compound; symmetry; system; functional; remark; Seebeck coefficient S at room temperature and doping concentration 1e+18 cm⁻³ [uV/K]; Seebeck coefficient S at room temperature and doping concentration 1e+19 cm⁻³ [uV/K]; Seebeck coefficient S at room temperature and doping concentration 1e+20 cm⁻³ [uV/K]; Seebeck coefficient S at room temperature and doping concentration 1e+21 cm⁻³ [uV/K]
Zn2Sr3P4; C2/m; p-type carriers; r2SCAN+SOC; The undoped crystal's own electrons and holes change the coefficient by 10 μV/K or more up to 10²⁰ per cm³ at 300 K, up to 10²⁰ at 600 K and up to 10²⁰ at 900 K, and the second set's often at heavier doping and lower temperature too. Those values, of which some even have their sign reversed, hang on the overlap, and on giving electrons and holes the same relaxation time. r2SCAN can close a real gap. HSE06 gives these bands a gap of 0.26 eV; -5; 2; 50; 13